Calculated properties

## Cu(111) + 1.1 F nm⁻² (terrace), etch step *CuF + *F → CuF2(g) (the Cu is an adatom, and takes F from the terrace), 0.88 nm² cell
rev-vdW-DF2//r2SCAN+rVV10 results
remark: not checked against measurements; a higher saddle may lie on the way
forward activation energy: 0.22 eV
reverse activation energy from the adsorbed products: 0.59 eV